Computed values

Within EAM (force field), intermetallic Ti₂PdAu in Pmm2, #25 (uniaxial strain ∥ [001]: -0.75%) is found to have an energy relative to the unstrained cell of 0.264 meV/atom and a uniaxial stress, positive in tension of -0.639 GPa.
Within PET-OMAD-S+D3(BJ) (machine-learned potential), the potassium tin antimonide KSnSb in P6₃mc, #186 is found to have a bulk modulus of 25 GPa.
ordered Ta₀.₅Nb₀.₅P in Pmc2₁, #26 was studied in PBE, where its volume equals 16.0 Å³/atom.
Within LDA, the calcium manganese tin oxide CaMnSnO₄ in Imma, #74 (remark: doubtful) is found to have a density of states within about 0.4 eV of the Fermi level of 0.149 states/eV per atom and a spin polarisation near the Fermi level of 56.00 %.
Within PBEsol, HfZr₂CN₂ in Imm2, #44 is found to have a longest distance from Hf to its first shell of neighbours of 2.283 Å.
Within PBEsol+D3(BJ), InAl3O6 in R3 (+2% biaxial strain in the (0001) plane, other dimensions held) is found to have an energy relative to the unstrained cell of 12.69 meV/atom and a mean in-plane stress, positive in tension of 10.39 GPa.
Within PET-OMat-S (machine-learned potential), intermetallic CoAgCu₃ in I4mm, #107 is found to have a bulk modulus of 135 GPa.
WIr in P4/mmm was studied in PBE, where its density equals 20.57 g/cm³, its mean distance to the nearest neighbour equals 2.776 Å, its lattice constant a equals 2.776 Å, its lattice constant c equals 3.939 Å and its mean distance from the Ir site to its 12 nearest neighbours equals 2.779 Å.
the palladium iridium germanide PdIr₃Ge₄ in Pm, #6 was studied in PET-OMat-S (machine-learned potential), where its formation energy equals -0.37 eV/atom.
Within GFN1-xTB (tight binding), Sn2Si3CGe4 in R3m (+3% biaxial strain in the (0001) plane) is found to have a volume of 22.6 Å³/atom.
the cadmium zirconium tin oxide Cd₂ZrSnO₆ in P4/mmm, #123 was studied in PBEsol, where its volume equals 13.3 Å³/atom.
Within GFN1-xTB (tight binding), ordered Sn₀.₁₂₅Si₀.₈₇₅ in P3m1, #156 (in the GeSi₇ lattice) (remark: without LO-TO splitting) is found to have a highest zone-center phonon of 491 cm-1.